manganous bromide [P$\bar{3}$m1, no. 164] (transition: Curie) was studied in r2SCAN+U+rVV10 fit to orders, where its mean-field Curie temperature by the fit to orders equals 70 K, its Curie-Weiss temperature by the fit to orders equals -33 K, its magnon bandwidth by the fit to orders equals 18 meV and its spin-wave stiffness by the fit to orders equals 10 meV Å². In experiments on MnBr2 (phase not stated), the Curie-Weiss temperature is -2 K (70 to 180 K).
Er$_{2}$Mn$_{2}$O$_{7}$ [Fd$\bar{3}$m, no. 227] (transition: Curie) was studied in r2SCAN+U fit to orders, where its mean-field Curie temperature by the fit to orders equals 90 K, its Curie-Weiss temperature by the fit to orders equals 90 K, its magnon bandwidth by the fit to orders equals 22 meV and its spin-wave stiffness by the fit to orders equals 27 meV Å². In experiments on it, the Curie-Weiss temperature is 37.4 K (pyrochlore).
Zn3Fe2SiS8 [Aem2] (transition: Curie) was studied in r2SCAN fit to orders, where its mean-field Curie temperature by the fit to orders equals 1514 K, its Curie-Weiss temperature by the fit to orders equals -2524 K and its magnon bandwidth by the fit to orders equals 202 meV.
Within r2SCAN fit to orders, LiCd$_{3}$Co$_{4}$Mn$_{8}$S$_{16}$ [P$\bar{4}$m2, no. 115] (transition: Curie) is found to have a mean-field Curie temperature by the fit to orders of 569 K, a Curie-Weiss temperature by the fit to orders of -725 K and a magnon bandwidth by the fit to orders of 178 meV.